Calculations on MgHf5N6 (C2/m) with DFT (r2SCAN) yield a D$_{calc}$ of 12.17 g/cm^3, an energy relative to competing phases of 22 meV atom⁻¹, a cohesive energy per atom of 7.02 eV atom⁻¹ and a DOS at the Fermi level of 0.23 per eV per atom. With DFT (r2SCAN), we obtain for orthorhombic Mg1 O4 Sn1 Zn1 (Imma) a D$_{calc}$ of 5.54 g/cm^3, an energy relative to competing phases of 47 meV atom⁻¹ and a cohesive energy per atom of 4.61 eV atom⁻¹.